Boltzmann equation in r2SCAN+U, with As's mass set to 52 gives As2 Cu5 O10 [P1̄] (temperature: 300, mass of: As, mass: 52.0) an average phonon linewidth-to-frequency ratio at 300 K from the r2SCAN+U Boltzmann transport equation with the mass of one element modified of 3.98 %, a κC/(κP + κC) at T = 300 K (phonon BTE, r2SCAN+U, mass substitution on one element) of 17.20 %, a four-phonon scattering fraction for heat-carrying phonons at 300 K (BTE, r2SCAN+U, one element's mass changed) of 21.1 % and a mean free path above which phonons carry half of the heat at 300 K (Boltzmann transport equation, r²SCAN+U, altered mass for one element) of 30.4 nm.
Boltzmann equation in r2SCAN+U, with Hf's mass set to 12 predicts that Hf1 O4 W1 [I4₁/amd] (temperature: 300, mass of: Hf, mass: 12.0) has an average phonon linewidth-to-frequency ratio at 300 K from the r2SCAN+U Boltzmann transport equation with the mass of one element modified of 2.31 %, a κC/(κP + κC) at T = 300 K (phonon BTE, r2SCAN+U, mass substitution on one element) of 7.34 %, a four-phonon scattering fraction for heat-carrying phonons at 300 K (BTE, r2SCAN+U, one element's mass changed) of 3.0 % and a mean free path above which phonons carry half of the heat at 300 K (Boltzmann transport equation, r²SCAN+U, altered mass for one element) of 40.6 nm.
Boltzmann equation in r2SCAN+U, with O's mass set to 52 predicts that Cr2 Mg1 O4 [Fd3̄m] (temperature: 300, mass of: O, mass: 52.0) has an average phonon linewidth-to-frequency ratio at 300 K from the r2SCAN+U Boltzmann transport equation with the mass of one element modified of 0.32 %, a κC/(κP + κC) at T = 300 K (phonon BTE, r2SCAN+U, mass substitution on one element) of 1.57 %, a four-phonon scattering fraction for heat-carrying phonons at 300 K (BTE, r2SCAN+U, one element's mass changed) of 4.5 % and a mean free path above which phonons carry half of the heat at 300 K (Boltzmann transport equation, r²SCAN+U, altered mass for one element) of 103.2 nm.
Boltzmann equation in r2SCAN+U+rVV10, with H's mass set to 19 predicts that Br1 Gd1 H2 [R3̄m] (temperature: 300, mass of: H, mass: 19.0) has an average phonon linewidth-to-frequency ratio at 300 K from the r2SCAN+U Boltzmann transport equation with the mass of one element modified of 1.55 %, a κC/(κP + κC) at T = 300 K (phonon BTE, r2SCAN+U, mass substitution on one element) of 2.35 %, a four-phonon scattering fraction for heat-carrying phonons at 300 K (BTE, r2SCAN+U, one element's mass changed) of 4.6 % and a mean free path above which phonons carry half of the heat at 300 K (Boltzmann transport equation, r²SCAN+U, altered mass for one element) of 24.9 nm.